DFT results

- PtAl2 in Fm-3m, Nb migration by the vacancy mechanism, on Al's site, paired with a vacancy of Al, rich limits set by the pure elements or spontaneous vacancies, ignoring other compounds: RPBE on r2SCAN geometries (remark: the same calculation in r2SCAN missed its lab check; diffusion in real samples may be far faster) activation energy of diffusion with equilibrium vacancies (Pt-rich) 1.84 eV, activation energy of diffusion with equilibrium vacancies (Al-rich) 3.16 eV
- hexagonal Os in P6_3/mmc, hexagonal, Ca diffusion via vacancies, on the Os sublattice, in a pair with one Os vacancy: RPBE on r2SCAN geometries (remark: the same calculation in r2SCAN missed its lab check on differences between solutes) activation energy of diffusion with equilibrium vacancies 5.08 eV, activation energy of diffusion at a fixed vacancy concentration 2.01 eV